{"compound": "ordered SrZr0.5Ti0.5O3", "space_group": "P4mm", "system": "at 2 gigapascals", "method": "PBEsol", "unit-cell edge length a [Å]": 5.618, "unit-cell parameter c [Å]": 4.082, "density [g/cm3]": 5.289, "average nearest-neighbor distance [Å]": 2.076, "d_min(O–first shell) [Å]": 1.818, "maximum first-shell O–neighbour separation r_max [Å]": 2.080}
{"compound": "ZrTiO4", "space_group": "R-3m", "system": "at 6 GPa", "method": "PBEsol", "(V − V_0)/V_0 [%]": -2.182}
{"compound": "MoPtSe2Te2", "space_group": "P3m1", "method": "PBE", "remark": "doubtful", "N(E) within ~0.2 eV of E_F [states/eV per atom]": 0.274}
{"compound": "GaIn2", "space_group": "I4/mmm", "method": "PBEsol", "volume [A^3/atom]": 22.8}